Computed values

Y<sub>8</sub>SbTe<sub>4</sub>Se<sub>3</sub> [R-3m]; r²SCAN+rVV10; reflectance dip wavelength: 460 nm; reflectance at the local minimum of the reflection spectrum: 19 %
RbNa<sub>2</sub>ScCl<sub>6</sub> [C2]; r²SCAN+rVV10; electron effective mass along b: 8.8 m0; effective mass of electrons at an angle of 3° to the crystallographic a axis: 9.1 m0; electron effective mass at 3° from c*: 48 m0
PdCu<sub>2</sub>Zn [I-4m2]; r2SCAN; absolute value of the nuclear quadrupole coupling constant of zinc: 4.88 MHz; Zn NQR frequency ν<sub>NQR</sub> (highest line): 1.46 MHz
Li3ScF6 [P-3c1]; HSE06; computed minimum direct energy gap: 9.35 eV; computed E<sub>g</sub> (with SOC): 9.35 eV